DFT results

Q: What does r2SCAN+rVV10 with HSE06 band edges give for Cmm2 V2MoO8(010) on P63/mmc InSe(0001)?
A: The valence offset (film less substrate) is -1.85 eV and the conduction offset (film less substrate) is -1.02 eV.

Q: What does r2SCAN give for a LaZn contact to 6H-SiC(000-1)?
A: The interface energy is 1.52 J/m².

Q: What does r2SCAN with HSE06 band edges give for a La contact to AlN(0001) (remark: this method failed its lab check)?
A: The electron barrier is 2.63 eV and the hole barrier is 2.98 eV.

Task: estimate the r2SCAN+rVV10 with HSE06 band edges result for ZrSiO4(110) with a Mg(10-11) overlayer (remark: this method failed a lab check: a barrier's change between two metals on one substrate).
Answer: electron barrier 1.24 eV and hole barrier 5.25 eV

Task: estimate the r2SCAN+rVV10 with HSE06 band edges result for KHoS2(10-14)/Ta2O5(100) (remark: 4f levels left out).
Answer: valence offset (film less substrate) 2.60 eV and conduction offset (film less substrate) 1.10 eV

Task: estimate the HSE06 with spin–orbit coupling result for In0.625Ga0.375P/In0.25Ga0.75As0.5P0.5 on In0.1875Ga0.8125As(001).
Answer: electron barrier from the first layer into the second -0.031 eV, hole barrier from the first layer into the second -0.276 eV, calculated first layer's gap 1.681 eV and calculated second layer's gap 1.375 eV

Q: What does r2SCAN+rVV10 give for LiYF4(112) covered by Nb(110)?
A: The spacing is 2.09 Å.

Q: What does r2SCAN give for W3Nb in contact with a-ZrO2 (remark: a learned potential made the glass; this method failed a lab check: effective work function on HfO₂)?
A: The effective work function is 4.034 eV.